Computed values

We ran HSE on Sr2TaNbO6 in P4/mmm and found that its density of states within about 0.4 eV of the Fermi level is 0.208 states/eV per atom. We ran GGA-PBEsol on the neutral V_Mg defect (site 4 of 4) in Mg-Pt-Sn compound Mg₄Pt₅Sn₆ in Cm (supercell size: 45 atoms) and found that its density of states within about 0.4 eV of the Fermi level is 0.416 states/eV per atom. We ran r2SCAN+rVV10 on a neutral S interstitial in TaMo3SSe7 in P3m1 (36-atom cell) and found that its density of states within about 0.4 eV of the Fermi level is 0.278 states/eV per atom. We ran mBEEF on a neutral N interstitial in Co2NiAl3 in P4/mmm (24-atom cell) and found that its density of states within about 0.4 eV of the Fermi level is 0.447 states/eV per atom. When a neutral C-on-N antisite (site 1 of 3) in ZrNb3CN3 in P3m1 (32-atom cell) is calculated with GGA-PBEsol, the density of states within about 0.4 eV of the Fermi level is 0.380 states/eV per atom. We ran HSE on the neutral V_Ca defect in Ca-Zn-In compound Ca₄Zn₃In in I4/mmm (supercell size: 32 atoms) (remark: doubtful) and found that its density of states within about 0.4 eV of the Fermi level is 0.517 states/eV per atom. When a neutral W-on-Ti antisite (site 3 of 4) in Ti4WAl2C3 in R3m (40-atom cell) is calculated with GGA-PBEsol, the density of states within about 0.4 eV of the Fermi level is 0.383 states/eV per atom. When Cu substituting for Au in Ba2AuZn3 in Fmmm (1 in 4) is calculated with HSE (remark: doubtful: it relaxed to a cell whose proportions differ from the given one's by over 8%), the density of states within about 0.4 eV of the Fermi level is 0.613 states/eV per atom.